Simulation summary

reaction Ru(C6H6)(chd)* → Ru(cyclo[CH2CHCHCHCHCH])(C6H6)* + H* on Ru(0001) precovered with 10.1 H per nm², 1.59 nm² cell, chd: 1,3-cyclohexadiene by harmonic transition-state theory on r2SCAN+rVV10//rev-vdW-DF2 (remark: the same calculation in rev-vdW-DF2 missed its lab check on clean surfaces' barriers; the search may have missed a lower arrangement of the layer; may be too fast, as any rise to the separated fragments isn't counted) → log10 of the forward rate coefficient in s⁻¹ at 200 °C 0.2, log10 of the forward rate coefficient in s⁻¹ at 300 °C 2.4, log10 of the forward rate coefficient in s⁻¹ at 400 °C 3.9
the reaction acac* + CH3OH* → Hacac* + CH3O* on Ir(111), Hacac: acetylacetone (enol), acac: acetylacetonate by harmonic transition-state theory on optB88-vdW//rev-vdW-DF2 (remark: the same calculation in rev-vdW-DF2 missed its lab check on barriers) → log10 k_fwd (s⁻¹ per site, unit coverages) at 200 °C 9.6, log10 k_fwd (s⁻¹ per site, unit coverages) at 300 °C 10.2, log10 k_fwd (s⁻¹ per site, unit coverages) at 400 °C 10.6
reaction Rh(acac)(CO)* → Rh(acac)* + CO* on Rh(111), acac: acetylacetonate by harmonic transition-state theory on RPBE//rev-vdW-DF2 → log10 of the forward rate coefficient in s⁻¹ at 200 °C 8.9, log10 of the forward rate coefficient in s⁻¹ at 300 °C 9.7, log10 of the forward rate coefficient in s⁻¹ at 400 °C 10.2, log10 k_b (s⁻¹ per site, unit coverages) at 300 °C 11.6
elementary step CCHO* + O* → CCO* + OH* on Mo(111) by harmonic transition-state theory on r2SCAN+rVV10//rev-vdW-DF2 (remark: the same calculation in rev-vdW-DF2 missed its lab check on barriers) → log10 k_fwd (s⁻¹ per site, unit coverages) at 200 °C 0.5, log10 k_fwd (s⁻¹ per site, unit coverages) at 300 °C 2.7, log10 k_fwd (s⁻¹ per site, unit coverages) at 400 °C 4.2, log10 k_b (s⁻¹ per site, unit coverages) at 300 °C 4.6
reaction AlH2(iPr-amd)* → AlH2* + iPr-amd* on Al/Ni-terminated NiAl(110), iPr-amd: N,N'-diisopropylacetamidinate by harmonic transition-state theory on r2SCAN+rVV10//rev-vdW-DF2 (remark: the same calculation in rev-vdW-DF2 missed its lab check on barriers; a much lower path may exist; further bonds break past the saddle) → log10 of the forward rate coefficient in s⁻¹ at 200 °C -21.2, log10 of the forward rate coefficient in s⁻¹ at 300 °C -15.3, log10 of the forward rate coefficient in s⁻¹ at 400 °C -11.2, log10 k_b (s⁻¹ per site, unit coverages) at 300 °C -6.0, log10 of the reactive sticking probability at 300 °C -10.1
*Ta(NH)Br → *Ta(HBr)N on ε-TaN(10-11) (N-terminated) by harmonic transition-state theory on optB88-vdW//rev-vdW-DF2 (remark: the same calculation in rev-vdW-DF2 missed its lab check on barriers) → log10 of the forward rate coefficient in s⁻¹ at 200 °C -15.5, log10 of the forward rate coefficient in s⁻¹ at 300 °C -10.4, log10 of the forward rate coefficient in s⁻¹ at 400 °C -6.9, decadic logarithm of the backward rate coefficient in s⁻¹ at 300 °C 8.5
reaction cyclo[CH(SiCl)CHCHCHCH]* → cyclo[CH(Si)CHCHCHCH]* + Cl* on Si-terminated hexagonal MoSi2(10-11) by harmonic transition-state theory on r2SCAN+rVV10//rev-vdW-DF2 (remark: the same calculation in rev-vdW-DF2 missed its lab check on barriers) → log10 of the forward rate coefficient in s⁻¹ at 200 °C 8.7, log10 of the forward rate coefficient in s⁻¹ at 300 °C 9.4, log10 of the forward rate coefficient in s⁻¹ at 400 °C 9.8, log10 k_b (s⁻¹ per site, unit coverages) at 300 °C 4.4
Ta(CH3O)3* → Ta(CH3O)2* + CH3O* on Al-terminated Al3Ta(110) by harmonic transition-state theory on optB88-vdW//rev-vdW-DF2 (remark: the same calculation in rev-vdW-DF2 missed its lab check on barriers) → log10 of the forward rate coefficient in s⁻¹ at 200 °C 5.9, log10 of the forward rate coefficient in s⁻¹ at 300 °C 7.2, log10 of the forward rate coefficient in s⁻¹ at 400 °C 8.1, log10 k_b (s⁻¹ per site, unit coverages) at 300 °C 9.1
decomposition of SiN(CH3)2* into N(CH3)2* and Si* over Co/Si-terminated CoSi(100) by harmonic transition-state theory on r2SCAN+rVV10//rev-vdW-DF2 (remark: the same calculation in rev-vdW-DF2 missed its lab check on barriers; no saddle was found on the path; the slab's lower magnetic state isn't used) → log10 of the forward rate coefficient in s⁻¹ at 200 °C 11.4, log10 of the forward rate coefficient in s⁻¹ at 300 °C 12.0, log10 of the forward rate coefficient in s⁻¹ at 400 °C 12.4, log10 k_b (s⁻¹ per site, unit coverages) at 300 °C 9.7